Calculated properties

HSE06+TS (on r2SCAN+rVV10's structures) gives SiTe (silicon monotelluride) [Cmc21, #36] (scheme: MBD-FI, parts: layers) an exfoliation energy in HSE06+TS of 18.2 meV/Å².
HSE06+TS (on r2SCAN's structures) predicts that Ge2Te3 [C2, #5] (scheme: MBD-FI, parts: layers) has an exfoliation energy in HSE06+TS of 14.5 meV/Å².
HSE06+TS gives ZrSiTe [P4/nmm] (scheme: MBD-FI, parts: layers) an exfoliation energy in HSE06+TS of 49.1 meV/Å².
HSE06+TS (on r2SCAN+D4's structures) gives orthorhombic germanium monosulfide [Pnma, #62] (scheme: MBD-FI, parts: layers) an exfoliation energy in HSE06+TS of 31.0 meV/Å².